Simulation summary

Calculations on gaseous Hf(OMe)4(NHMe2) (name: (dimethylamine)tetramethoxohafnium) with binary-encounter-Bethe (BEB) theory on Hartree-Fock orbitals with an ωB97M-V threshold (remark: not checked against measurements; Hartree-Fock's electronic state may differ from DFT's) yield a Maxwellian electron-impact ionization rate coefficient at Te = 2 eV of 6.3e-16 m³/s, a Maxwellian electron-impact ionization rate coefficient at Te = 3 eV of 5e-15 m³/s, a Maxwellian electron-impact ionization rate coefficient at Te = 5 eV of 3.4e-14 m³/s and a Maxwellian electron-impact ionization rate coefficient at Te = 10 eV of 1.9e-13 m³/s. Calculations on gaseous HfF3 (name: hafnium trifluoride) with binary-encounter-Bethe (BEB) theory on Hartree-Fock orbitals with an ωB97M-V threshold (remark: not checked against measurements; Hartree-Fock's electronic state may differ from DFT's) yield a Maxwellian electron-impact ionization rate coefficient at Te = 2 eV of 2.1e-16 m³/s, a Maxwellian electron-impact ionization rate coefficient at Te = 3 eV of 1.2e-15 m³/s, a Maxwellian electron-impact ionization rate coefficient at Te = 5 eV of 6.6e-15 m³/s and a Maxwellian electron-impact ionization rate coefficient at Te = 10 eV of 3.4e-14 m³/s. Calculations on gaseous V(O)Me3 (name: trimethyloxovanadium) with binary-encounter-Bethe (BEB) theory on Hartree-Fock orbitals with an ωB97M-V threshold (remark: not checked against measurements; Hartree-Fock's electronic state may differ from DFT's) yield a Maxwellian electron-impact ionization rate coefficient at Te = 2 eV of 2.8e-16 m³/s, a Maxwellian electron-impact ionization rate coefficient at Te = 3 eV of 2.4e-15 m³/s, a Maxwellian electron-impact ionization rate coefficient at Te = 5 eV of 1.7e-14 m³/s and a Maxwellian electron-impact ionization rate coefficient at Te = 10 eV of 9.1e-14 m³/s. With binary-encounter-Bethe (BEB) theory on Hartree-Fock orbitals with an ωB97M-V threshold, we obtain for gaseous ScCl3(NCMe) (name: (acetonitrile)trichloroscandium) (remark: not checked against measurements; Hartree-Fock's electronic state may differ from DFT's) a Maxwellian electron-impact ionization rate coefficient at Te = 2 eV of 3.4e-16 m³/s, a Maxwellian electron-impact ionization rate coefficient at Te = 3 eV of 3.3e-15 m³/s, a Maxwellian electron-impact ionization rate coefficient at Te = 5 eV of 2.4e-14 m³/s and a Maxwellian electron-impact ionization rate coefficient at Te = 10 eV of 1.3e-13 m³/s. Calculations on gaseous AlMe2(NH2) (name: amidodimethylaluminium) with binary-encounter-Bethe (BEB) theory on Hartree-Fock orbitals with an ωB97M-V threshold (remark: not checked against measurements) yield a Maxwellian electron-impact ionization rate coefficient at Te = 2 eV of 3.5e-16 m³/s, a Maxwellian electron-impact ionization rate coefficient at Te = 3 eV of 2.7e-15 m³/s, a Maxwellian electron-impact ionization rate coefficient at Te = 5 eV of 1.7e-14 m³/s and a Maxwellian electron-impact ionization rate coefficient at Te = 10 eV of 8.6e-14 m³/s. Calculations on gaseous MoCl3(OtBu) (name: (tert-butoxo)trichloromolybdenum) with binary-encounter-Bethe (BEB) theory on Hartree-Fock orbitals with an ωB97M-V threshold (remark: not checked against measurements; Hartree-Fock's electronic state may differ from DFT's) yield a Maxwellian electron-impact ionization rate coefficient at Te = 2 eV of 3.5e-16 m³/s, a Maxwellian electron-impact ionization rate coefficient at Te = 3 eV of 3.2e-15 m³/s, a Maxwellian electron-impact ionization rate coefficient at Te = 5 eV of 2.5e-14 m³/s and a Maxwellian electron-impact ionization rate coefficient at Te = 10 eV of 1.5e-13 m³/s. With binary-encounter-Bethe (BEB) theory on Hartree-Fock orbitals with an ωB97M-V threshold, we obtain for gaseous AlH2(NEtMe2) (name: (ethyldimethylamine)dihydridoaluminium) (remark: not checked against measurements) a Maxwellian electron-impact ionization rate coefficient at Te = 2 eV of 2.1e-15 m³/s, a Maxwellian electron-impact ionization rate coefficient at Te = 3 eV of 8.7e-15 m³/s, a Maxwellian electron-impact ionization rate coefficient at Te = 5 eV of 3.5e-14 m³/s and a Maxwellian electron-impact ionization rate coefficient at Te = 10 eV of 1.4e-13 m³/s. With binary-encounter-Bethe (BEB) theory on Hartree-Fock orbitals with an ωB97M-V threshold, we obtain for gaseous OsS (name: osmium monosulfide) (remark: not checked against measurements; Hartree-Fock's electronic state may differ from DFT's) a Maxwellian electron-impact ionization rate coefficient at Te = 2 eV of 6e-16 m³/s, a Maxwellian electron-impact ionization rate coefficient at Te = 3 eV of 3.9e-15 m³/s, a Maxwellian electron-impact ionization rate coefficient at Te = 5 eV of 2e-14 m³/s and a Maxwellian electron-impact ionization rate coefficient at Te = 10 eV of 8.5e-14 m³/s. Calculations on gaseous MoCp2 (name: bis(cyclopentadienyl)molybdenum) with binary-encounter-Bethe (BEB) theory on Hartree-Fock orbitals with an ωB97M-V threshold (remark: not checked against measurements; Hartree-Fock's electronic state may differ from DFT's) yield a Maxwellian electron-impact ionization rate coefficient at Te = 2 eV of 2e-15 m³/s, a Maxwellian electron-impact ionization rate coefficient at Te = 3 eV of 1.1e-14 m³/s, a Maxwellian electron-impact ionization rate coefficient at Te = 5 eV of 5e-14 m³/s and a Maxwellian electron-impact ionization rate coefficient at Te = 10 eV of 2.2e-13 m³/s. With binary-encounter-Bethe (BEB) theory on Hartree-Fock orbitals with an ωB97M-V threshold, we obtain for gaseous MnOCl2 (name: dichlorooxomanganese) (remark: not checked against measurements; its ionization threshold is unsure; Hartree-Fock's electronic state may differ from DFT's) a Maxwellian electron-impact ionization rate coefficient at Te = 2 eV of 1.2e-16 m³/s, a Maxwellian electron-impact ionization rate coefficient at Te = 3 eV of 1.3e-15 m³/s, a Maxwellian electron-impact ionization rate coefficient at Te = 5 eV of 1e-14 m³/s and a Maxwellian electron-impact ionization rate coefficient at Te = 10 eV of 6.1e-14 m³/s. Calculations on gaseous NbS2 (name: niobium disulfide) with binary-encounter-Bethe (BEB) theory on Hartree-Fock orbitals with an ωB97M-V threshold (remark: not checked against measurements; Hartree-Fock's electronic state may differ from DFT's) yield a Maxwellian electron-impact ionization rate coefficient at Te = 2 eV of 8.9e-16 m³/s, a Maxwellian electron-impact ionization rate coefficient at Te = 3 eV of 5.8e-15 m³/s, a Maxwellian electron-impact ionization rate coefficient at Te = 5 eV of 3e-14 m³/s and a Maxwellian electron-impact ionization rate coefficient at Te = 10 eV of 1.2e-13 m³/s. With binary-encounter-Bethe (BEB) theory on Hartree-Fock orbitals with an ωB97M-V threshold, we obtain for gaseous AlMe(nBu) (name: butyl(methyl)aluminium) (remark: not checked against measurements) a Maxwellian electron-impact ionization rate coefficient at Te = 2 eV of 1.2e-15 m³/s, a Maxwellian electron-impact ionization rate coefficient at Te = 3 eV of 6.1e-15 m³/s, a Maxwellian electron-impact ionization rate coefficient at Te = 5 eV of 3e-14 m³/s and a Maxwellian electron-impact ionization rate coefficient at Te = 10 eV of 1.3e-13 m³/s.